First-principles data

DFT-HSE06 run on monoclinic Li₂AgGa₃O₆ in C2/m, No. 12 finished: formation energy = -1.65 eV per atom
optPBE-vdW run on tetragonal Hf₃Pd in P4/mmm, No. 123 finished: formation energy = -0.37 eV per atom
MS-PBEl run on cubic CsRbKIrBr₆ in F-43m, No. 216 finished: formation energy = -1.18 eV per atom
DFT (LDA) run on cubic Ni₄Al₃Ge in Im-3m, No. 229 finished: formation energy = -0.59 eV per atom
DFT-HSE06 run on Zr2RuZn2 in I4/mmm (remark: doubtful: it includes the strain energy of another functional's geometry) finished: formation energy = -0.37 eV per atom
PET-MAD-S 1.6 (machine-learned potential) run on cubic PdCu₄Sn in F-43m, No. 216 finished: formation energy = -0.06 eV per atom
DFT-r2SCAN run on orthorhombic Zr₅Cd in Cmmm, No. 65 finished: formation energy = -0.04 eV per atom
LAK run on tetragonal SrCaRu₂Ge₂ in P4mm, No. 99 finished: formation energy = -0.54 eV per atom
DFT-r2SCAN run on tetragonal BaAg₂AuZn in I4mm, No. 107 finished: formation energy = -0.34 eV per atom
DFT (LDA) run on Mg2Pd3Sb in P-3m1 finished: formation energy = -0.66 eV per atom
DFT-HSE06 run on tetragonal Sr₃PbO₄ in I4mm, No. 107 (remark: doubtful: it includes the strain energy of another functional's geometry) finished: formation energy = -2.15 eV per atom
MS-PBEl run on Ta2VCN2 in Pm finished: formation energy = -0.67 eV per atom
DFT-PBEsol run on cubic V₆AlSn in Pm-3, No. 200 finished: formation energy = -0.12 eV per atom
r2SCAN+rVV10 run on tetragonal Ba₂HFI₂ in P-4m2, No. 115 finished: formation energy = -2.49 eV per atom
vdW-DF3-opt2 run on Y2ZrZn in P4mm finished: formation energy = -0.12 eV per atom
PET-OMat-S (machine-learned potential) run on hexagonal Co₂Ir in P-6m2, No. 187 (remark: not the ground state) finished: formation energy = 0.04 eV per atom
RPA@r2SCAN run on monoclinic TaNb₂N₃ in Cm, No. 8 finished: formation energy = -1.24 eV per atom
DFT-HSE06 run on orthorhombic PdO₂F in C222₁, No. 20 finished: formation energy = -0.35 eV per atom
DFT-PBEsol run on LaPdGeO in P4/nmm finished: formation energy = -1.55 eV per atom
DFT-PBEsol run on monoclinic NiCu₅ in P2/m, No. 10 finished: formation energy = 0.00 eV per atom
GAM run on La6As2PSb3 in C2/m finished: formation energy = -0.95 eV per atom
DFT-PBEsol run on hexagonal LiIrTe₂ in P6₃/mmc, No. 194 (remark: doubtful: two programs disagree under PBEsol) finished: formation energy = -0.35 eV per atom
DFT-PBEsol run on monoclinic Ge₂BiAsTe₅ in Cm, No. 8 finished: formation energy = -0.04 eV per atom
rMS-RPBEl run on monoclinic PtTe₅ in P2/m, No. 10 finished: formation energy = -0.20 eV per atom